DFT results

1. MnFeCoSn in F-43m: DFT (PBEsol) atomic volume 12.7 Å³ per atom
2. Bi2Se3, 2D slab: DFT (PBE) (remark: without LO-TO splitting) highest-frequency Γ mode without LO–TO splitting 179 cm-1
3. HgZnS2 in P3m1, -1.5% uniaxial strain along [11-20]: DFT (PBEsol) (remark: without LO-TO splitting) highest-frequency Γ mode without LO–TO splitting 327 cm-1
4. WTiS3Se in Cm: PBE+D3(BJ) average nearest-neighbor distance at the 6-coordinate Ti site 2.456 Å
5. Fe6CoNi5 in P4/mmm, (001) plane strained biaxially by +1%: MACE-MPA-0 (machine-learned potential) energy difference ΔE with respect to the unstrained lattice 1.538 meV atom⁻¹, mean biaxial stress (tension positive) 2.076 GPa
6. MnFePtNi9 in P3m1: DFT (PBEsol) cell length a 5.004 Å, lattice constant c 6.130 Å, calculated density 10.42 g/cm^3, avg. NN distance rNN 2.464 Å, d_min(Ni–first shell) 2.436 Å, longest Ni–neighbour distance in the first coordination sphere 2.542 Å
7. Y2NP in R-3m, ε_[1-100] = +0.8%, uniaxial: DFT-LDA D(E) averaged from about 0.2 eV below to about 0.2 eV above EF 0.134 states/eV per atom
8. SrSnO3 in P3m1: DFT (PBE) formation enthalpy -1.87 eV atom⁻¹
9. Li2IrGa in F-43m: DFT (PBEsol) calculated density 8.714 g/cm^3, avg. NN distance rNN 2.575 Å, cell length a 5.946 Å, average nearest-neighbor distance at the 8-coordinate Ir site 2.575 Å
10. CdSi4 in Fmmm: PET-MAD-S 1.6 (machine-learned potential) atomic volume 18.8 Å³ per atom
11. YGaN2 in P-4m2, ε_[001] = -1.5%, uniaxial: DFT (PBE) electron effective mass 0.21 m_e
12. ordered Hf0.5Ti0.5O2 in Pc, (001) plane strained biaxially by -2.4%: DFT (PBEsol) (remark: without LO-TO splitting) highest-frequency Γ mode without LO–TO splitting 799 cm-1